First-principles data

Within ωB97X-D3(BJ), gaseous MoMeF2⁻ (quintet, anion of: difluoro(methyl)molybdenum) is found to have a Mo-C distance of 2.168 Å, a shortest Mo-F distance (center to ligand) of 2.025 Å, a longest Mo-F distance (center to ligand) of 2.035 Å, a smallest C-Mo-F angle of 90 degrees, a largest C-Mo-F angle of 118 degrees and a F-Mo-F angle of 152 degrees.

Within ωB97X-D3(BJ), the gas-phase ligand exchange MoCl4 + Zn(C2H5)2 → Mo(C2H5)Cl3 + Zn(C2H5)Cl is found to have a Mo-C distance (new bond in the first product) of 2.06 Å, a Mo-C Mayer bond order (new bond in the first product) of 1.10, a Hirshfeld charge on the Mo in the first product of 0.61 e, a Zn-Cl distance (new bond in the second product) of 2.11 Å, a Zn-Cl Mayer bond order (new bond in the second product) of 1.02 and a Hirshfeld charge on the Zn in the second product of 0.50 e.

Within ωB97X-D3(BJ), the product complex of the gas-phase protolysis Mo(CH2CHCH2)Cp(CO)2 + HCl → Mo(CH2CHCH2)Cl(CO)2 + CpH (total electron spin 0) is found to have a Mo-C distance (bond that the reaction breaks) of 2.24 Å, a Mo-C Mayer bond order (bond that the reaction breaks) of 2.50, a H-Cl distance (bond that the reaction breaks) of 2.48 Å, a H-Cl Mayer bond order (bond that the reaction breaks) of 0.02, a Mo-Cl distance (bond that the reaction forms) of 2.55 Å and a Mo-Cl Mayer bond order (bond that the reaction forms) of 0.86.

Within ωB97X-D3(BJ), gaseous MoMeF⁺ (quartet, cation of: fluoro(methyl)molybdenum) is found to have a Mo-C distance of 2.034 Å, a Mo-F distance of 1.816 Å and a C-Mo-F angle of 119 degrees.

gaseous MoMeCl3⁻ (quartet, anion of: trichloro(methyl)molybdenum) was studied in ωB97X-D3(BJ), where its Mo-C distance equals 2.103 Å, its shortest Mo-Cl distance (center to ligand) equals 2.323 Å, its longest Mo-Cl distance (center to ligand) equals 2.393 Å, its smallest C-Mo-Cl angle equals 96 degrees, its largest C-Mo-Cl angle equals 110 degrees and its smallest Cl-Mo-Cl angle equals 102 degrees.

gaseous MoMe2⁺ (quartet, cation of: dimethylmolybdenum) was studied in ωB97X-D3(BJ), where its Mo-C distance (center to ligand) equals 2.047 Å and its C-Mo-C angle equals 114 degrees.

the transition state of the gas-phase protolysis Mo(CH2CHCH2)Cp(CO)2 + CH3OH → Mo(CH2CHCH2)(CH3O)(CO)2 + CpH (singlet pathway) was studied in ωB97X-D3(BJ), where its Mo-C distance (breaking bond) equals 2.70 Å, its Mo-C Mayer bond order (breaking bond) equals 0.70, its H-O distance (breaking bond) equals 1.33 Å, its H-O Mayer bond order (breaking bond) equals 0.28, its Mo-O distance (forming bond) equals 2.02 Å and its Mo-O Mayer bond order (forming bond) equals 0.53.

the product complex of the gas-phase protolysis MoCp(CO)2(NO) + CH3OH → Mo(CH3O)(CO)2(NO) + CpH (total electron spin 0) was studied in ωB97X-D3(BJ), where its Mo-C distance (bond that the reaction breaks) equals 2.49 Å, its Mo-C Mayer bond order (bond that the reaction breaks) equals 0.74, its H-O distance (bond that the reaction breaks) equals 4.93 Å, its H-O Mayer bond order (bond that the reaction breaks) equals 0.00, its Mo-O distance (bond that the reaction forms) equals 1.96 Å and its Mo-O Mayer bond order (bond that the reaction forms) equals 0.71.